| Formula | System | Method | Remark | Magnetic moment at the Mn solute site [Bohr magnetons] |
|---|---|---|---|---|
| Mn on the Al site at the Σ3 (112)[1-10] symmetric tilt grain boundary of CsCl-type RuAl | areal solute density 4.59 atoms/nm² | PBEsol | - | 2.28 |
| manganese incorporated on the aluminum sublattice at the Σ5 (310) symmetric tilt grain boundary about [001] in CsCl-type NiAl | areal solute density 3.86 atoms/nm² | PBEsol | - | 3.63 |
| Mn at the (11-21)[1-100] symmetric tilt grain boundary in hcp Ru | substituted for Ru, areal solute concentration 4.77 atoms/nm² | PBEsol | - | 2.17 |
| manganese at a Σ7 (321)[-111] symmetrical tilt grain boundary in face-centered cubic rhodium | substituted for Rh, areal solute concentration 1.23 atoms/nm² | PBEsol | - | 3.09 |
| Mn at the Σ17 (410)[001] symmetric tilt grain boundary in fcc Cu | substituted for Cu, areal solute concentration 1.26 atoms/nm² | PBEsol | - | 3.91 |
| MnP-type NiSi (110) twin boundary with Mn in place of Ni | areal solute density 2.94 atoms/nm² | LDA | the functionals differ on the solute's moment | 0.60 |
| Mn-decorated Σ9 (114)[1-10] symmetric tilt grain boundary in bcc Mo | substituted for Mo, areal solute concentration 4.75 atoms/nm² | LDA | the functionals differ on the solute's moment | 0.00 |